Computed values

When the (001) surface of Fe in Fm-3m (8.5 Å film) is calculated with PET-MAD-S 1.6 (machine-learned potential), the surface energy is 3.66 J/m2. Experiment gives Fe (δ, Im-3m) a mean surface energy of 2.08 J/m² (polycrystal).

We ran MACE-MPA-0 (machine-learned potential) on a (110)-oriented surface of L10 FeNi (8.7 Å film) and found that its surface energy is 2.58 J/m2.

We ran DFT (PBE) on a (110)-oriented surface of B1 PbTe (4.6 Å film) (remark: doubtful: it includes the strain energy of another functional's geometry) and found that its surface energy is 0.22 J/m2.

We ran DFT (PBE) on a (010)-oriented surface of Pb$_{2}$ZrTiO$_{6}$ in Amm2, No. 38 (16.1 Å film) and found that its surface energy is 0.62 J/m2.

We ran DFT (PBE) on the (001) surface of NbS2 in P42/mnm (9.9 Å film) (remark: doubtful: it includes the strain energy of another functional's geometry) and found that its surface energy is 0.66 J/m2.

We ran PET-MAD-S 1.6 (machine-learned potential) on a (001)-oriented surface of BaSnGe$_{2}$ in Cmcm, No. 63 (5.2 Å film) and found that its surface energy is 0.29 J/m2.

We ran r2SCAN+rVV10 on a (001)-oriented surface of Ta$_{3}$Ge$_{2}$Si$_{4}$ in C2, No. 5 (13.3 Å film) (remark: doubtful: it includes the strain energy of another functional's geometry) and found that its surface energy is 2.42 J/m2.

We ran PET-OMat-S (machine-learned potential) on a (11$\bar{2}$0)-oriented surface of TiSiC$_{2}$ in P6$_{3}$mc, No. 186 (6.3 Å film) and found that its surface energy is 1.68 J/m2.

When a (111)-oriented surface of L12 PtAu$_{3}$ in Pm$\bar{3}$m, No. 221 (7.0 Å film) is calculated with SevenNet-l3i5 (machine-learned potential), the surface energy is 1.04 J/m2.

When a (001)-oriented surface of InI in Cmcm, No. 63 (4.7 Å film) is calculated with DFT (PBE) (remark: doubtful: it includes the strain energy of another functional's geometry), the surface energy is 0.08 J/m2.

When a (11$\bar{2}$0)-oriented surface of α-NaFeO2-type KBiS$_{2}$ (12.3 Å film) is calculated with RPBE (remark: doubtful: it includes the strain energy of another functional's geometry), the surface energy is 0.22 J/m2.

When a (100)-oriented surface of ZrO$_{2}$ in C2/m, No. 12 (12.6 Å film) is calculated with MACE-MPA-0 (machine-learned potential), the surface energy is 0.81 J/m2. In the lab, ZrO2 (monoclinic, P21/c) shows a mean surface energy of 2.9 J/m² (surface enthalpy, hydrated surface, averaged over facets, calorimetry on nanoparticles).

When a (010)-oriented surface of Al$_{2}$AsN in Cm, No. 8 (7.1 Å film) is calculated with DFT (LDA) (remark: doubtful: it includes the strain energy of another functional's geometry), the surface energy is 0.63 J/m2.

We ran MACE-MPA-0 (machine-learned potential) on the (010) surface of Ni2GeSi in P21/m (10.1 Å film) and found that its surface energy is 1.56 J/m2.

When a (110)-oriented surface of Cu$_{2}$InAl$_{3}$ in Fmm2, No. 42 (8.6 Å film) is calculated with PBE+rVV10L (remark: doubtful: it includes the strain energy of another functional's geometry), the surface energy is 1.05 J/m2.

We ran DFT (PBEsol) on a (110)-oriented surface of TiNbSi$_{4}$ in F222, No. 22 (4.1 Å film) and found that its surface energy is 2.17 J/m2.

We ran MEAM (force field) on a (110)-oriented surface of face-centered cubic Pd (5.6 Å film) and found that its surface energy is 1.73 J/m2. Experiment gives Pd (fcc, Fm-3m) a mean surface energy of 2.1 J/m².

We ran DFT (PBEsol) on the (10-10) surface of Zr3CN2 in P-3m1 (11.3 Å film) and found that its surface energy is 2.95 J/m2.

When a (001)-oriented surface of orthorhombic PtSi in Pnma, No. 62 (9.0 Å film) is calculated with PET-OMAD-S (machine-learned potential), the surface energy is 1.68 J/m2.

We ran DFT (PBEsol) on a (010)-oriented surface of B$_{3}$AlP$_{2}$As$_{2}$ in Cm, No. 8 (5.1 Å film) and found that its surface energy is 1.10 J/m2.

When a (110)-oriented surface of cubic AlN in F$\bar{4}$3m, No. 216 (10.8 Å film) is calculated with DFT (r2SCAN) (remark: doubtful: it includes the strain energy of another functional's geometry), the surface energy is 2.54 J/m2.

When a (100)-oriented surface of NbWO$_{4}$ in I$\bar{4}$m2, No. 119 (6.0 Å film) is calculated with RPBE (remark: doubtful: it includes the strain energy of another functional's geometry), the surface energy is 1.15 J/m2.

When a (010)-oriented surface of NbVO$_{5}$ in Cm, No. 8 (3.7 Å film) is calculated with PET-MAD-S 1.6 (machine-learned potential), the surface energy is 0.57 J/m2.

When a (11$\bar{2}$0)-oriented surface of AlGaMgO$_{4}$ in R3m, No. 160 (7.9 Å film) is calculated with SCAN (remark: doubtful: it includes the strain energy of another functional's geometry), the surface energy is 1.20 J/m2.